orthorhombic BiCu2O2(PO4) (Pnma), element: O, hole: whole | r2SCAN, with a whole hole | first inflection of the O K edge with a whole hole: 529.3 eV | first peak of the O K edge with a whole hole: 529.7 eV | cross-section at the first peak of the O K edge with a whole hole: 0.197 Mb | tallest peak of the O K edge with a whole hole: 537.4 eV
monoclinic V3(O2)F13 (P21/m), element: O, hole: whole | r2SCAN, with a whole hole | first inflection of the O K edge with a whole hole: 532.1 eV | first peak of the O K edge with a whole hole: 532.5 eV | cross-section at the first peak of the O K edge with a whole hole: 3.881 Mb | tallest peak of the O K edge with a whole hole: 532.5 eV